Calculated properties

Q: What does r2SCAN meta-GGA give for Al3B3N3SbP2 (P-62m) (remark: doubtful: it includes the strain energy of another functional's geometry)?
A: The enthalpy of formation is -0.4 eV/atom.